HSE06+rVV10 on r2SCAN+rVV10 geometries gives one Mo atom on free-standing monolayer 1H-WS2 with two S vacancies, one in each face and as close as they can be (where it lands, in a periodic sheet of 79 atoms) a HOMO energy relative to the vacuum level on the atom's side of -5.64 eV and an absolute LUMO level on the vacuum scale, atom side of -3.90 eV.
r2SCAN on r2SCAN+rVV10 geometries predicts that an O atom (in CHO2; bonded to C, and to Mg of the surface; accepting an H bond from O; one of 2 alike) of reacted HCOOH (split into CHO2 (on Mg) and H (on O)) on clean MgO(100) surface (areal coverage of 0.71 per square nanometer) (remark: other products may be lower) has a Q_Bader of O (ground state) of -1.30 e, a Bader atomic charge q(O) in the core-hole final state, hole charge counted of -0.72 e, an adsorbate Bader electron gain in the core-hole state (overstates charge transfer) of 0.11 and a range of initial-state O 1s core-level shifts among like atoms (max − min) of 0.07 eV.
LAK on r2SCAN geometries predicts that a Zn atom (bonded to 4 O; 3.58 Å from the defect) at interstitial H (charge -1; as a hydroxyl; nearest metals Zn at 2.5 Å, Zn at 2.5 Å, In at 2.5 Å, Zn at 2.6 Å and Zn at 2.8 Å) in a-In-Zn-O (cation ratio In:Zn = 1:2) (remark: such values missed their lab check; a learned potential made the glass; metals trap two of the electrons, and in HSE06 such forms are almost never as stable as charge +1) has a ⁶⁷Zn quadrupolar coupling constant C_Q of 37.7 MHz.
r2SCAN+rVV10 predicts that initially bare rutile TiO2(110), after replacing 5.2 O per nm² by 2 Cl each (1.15 nm² cell) (remark: a rebuilt layer, which a real surface needn't reach; sensitive to the slab's thickness) has a mean net atomic charge (Bader) of added Cl with 2 Ti neighbours of -0.59 e and a d_Cl-Ti (avg.), added Cl bound to 2 Ti of 2.445 Å.
r²SCAN gives interstitial H near the interface of amorphous Al2O3 on amorphous InGa3Zn2O8 (4.1 Å into the amorphous Al2O3 from interface 2, bonded to 1 O at charge +1, bonded to 2 Al at charge -1) (remark: one site in one model; shallow levels aren't counted) a charge state stable throughout the band gap of amorphous InGa3Zn2O8 of 1 e.
r2SCAN+rVV10//rev-vdW-DF2 gives Ir(CH3NC(CH3)NCH2)(CO)2* → Ir(CO)2* + CH3NC(CH3)NCH2* on the Al/Ir-terminated IrAl(110) surface (remark: the same calculation in rev-vdW-DF2 missed its lab check) an intrinsic activation energy of the surface step, from the adsorbed reactant of 0.56 eV.
r2SCAN+rVV10 gives the short-circuited CoSi2(001)/wz-AlN(0001)/CoSi2(001) heterostructure with each electrode terminated by its Co plane (8-cation-plane slab, CoSi2 of the fluorite type strained in plane to fit the ferroelectric, abrupt interfaces, no domain walls) (remark: not checked against measurements; an electrode reconstructed) a polarisation perpendicular to the film for its central atomic structure at E = 0, relative to the h-BN-like layered phase of 131.4 μC cm⁻², an electric displacement D at the film center of 128.0 μC cm⁻² and a relative change in out-of-plane lattice spacing from bulk to film center at the same in-plane lattice of -0.3 %.
rev-vdW-DF2//r2SCAN+rVV10 predicts that the reaction [C2H5O]* + HfCp(NMe2)3 → NMe2* + [C2H5O]Hf(C5H5)(NMe2)2 (HfCp(NMe2)3 = (cyclopentadienyl)tris(dimethylamido)hafnium) at a full inhibitor layer of ethanol (bound by EtOH → C2H5O* + ½ H2; 6.7 per nm²) on clean W(110) (in-plane cell area 1.48 nm²) (remark: not checked against measurements; an inhibitor lifts off the surface, over an unknown barrier; from a constrained structure, not a true saddle) has an apparent activation energy relative to the separated reactants of 4.22 eV and an E_a from the adsorbed state of 4.88 eV.